DFT results

Formula; Space group; System; Method; Result
tetragonal AlGaAg2S4; I-4, tetragonal; -; GW (G0W0 from r²SCAN); "calculated least direct gap 2.91 eV; quasiparticle weight at valence top 0.77; quasiparticle weight at conduction bottom 0.81; calculated band gap with spin-orbit coupling 2.90 eV; calculated least direct gap with spin-orbit coupling 2.90 eV"
triclinic W3ZnK4O12; P-1, triclinic; -; HSE06; "calculated least direct gap 6.18 eV; calculated band gap with spin-orbit coupling 6.12 eV; calculated least direct gap with spin-orbit coupling 6.18 eV"
LiSrRhF6; P312; -; r²SCAN; "bulk over shear modulus 2.65; longitudinal sound speed 4.75 km/s; transverse sound speed 2.38 km/s; mean sound speed 2.67 km/s; Debye temperature 331 K; minimum lattice thermal conductivity 0.92 W/(m K)"
K2Mg3F8; C2/m; -; r²SCAN shifted to the HSE06 gap; "onset of direct absorption at 1 per μm 8.90 eV; calculated onset above band gap 0.19 eV; onset of direct absorption at 10 per μm 9.59 eV; direct absorption at 589 nm 0.00 per μm; efficiency of an ideal solar cell 0.5 μm thick by direct absorption 0.0 %"
trigonal LaCaRbCl6; P-31c, trigonal; -; r²SCAN+rVV10; calculated least direct gap 5.31 eV
orthorhombic InAgCa4N2; Amm2, orthorhombic; -; r²SCAN; "elastic constant (C44) 26.0 GPa; elastic constant (C55) 13.7 GPa; elastic constant (C66) 29.6 GPa"
monoclinic OsRhYb2O6; C2/m, monoclinic; -; r²SCAN; "electrons per atom (filled shells, Os 5d) 5.7; band centre from the Fermi level (filled shells, Os 5d) -4.22 eV; electrons per atom (filled shells, O 2p) 4.9; band centre from the Fermi level (filled shells, O 2p) -5.35 eV"
Sc14ZrNb; Amm2; -; r²SCAN; largest spin moment within a sphere 0.62 μB
orthorhombic Mo4NbTi; Cmmm, orthorhombic; -; r²SCAN; "plasma frequency 6.32 eV; rms Fermi velocity 6.70 ×10⁵ m/s; resistivity times mean free path 8.69 ×10⁻¹⁶ Ω m²; lowest plasma frequency 5.06 eV; highest plasma frequency 6.88 eV; resistivity times mean free path along best axis 7.40 ×10⁻¹⁶ Ω m²"
KZrPS5; C2/m; -; r²SCAN+rVV10; "energy above hull 0.0 meV/atom; cohesive energy 4.42 eV/atom; density 2.57 g/cm³"
Ca3AlSi3; C2/m; -; r²SCAN; "unscreened plasma energy of free electrons 1.62 eV; least unscreened plasma energy over polarisations 1.30 eV; lowest plasmon 13.88 eV; sunlight absorbed by an opaque piece 54 %; daylight through a 10 nm film 27 %; width of hyperbolic range 0.00 eV"
cubic Mg4As3; I-43d, cubic; -; r²SCAN; "mean Bader charge (Mg) 1.62 e; mean Bader charge (As) -2.17 e"
cubic AgCu4Sr; F-43m, cubic; -; r²SCAN; "plasma frequency 4.66 eV; rms Fermi velocity 5.01 ×10⁵ m/s; resistivity times mean free path 14.4 ×10⁻¹⁶ Ω m²"
monoclinic Sc6Ge2TeS3; C2/m, monoclinic; -; r²SCAN; bulk modulus 84 GPa
cubic AuCu4Sb; F-43m, cubic; gold-197 Mössbauer spectra; r²SCAN; quadrupole splitting (Au) 0.00 mm/s
monoclinic PuSc2Cl6; C2/m, monoclinic; -; r²SCAN+rVV10; "mean Bader basin volume (Sc) 11.3 Å³; mean Bader basin volume (Pu) 22.7 Å³; mean Bader basin volume (Cl) 28.7 Å³"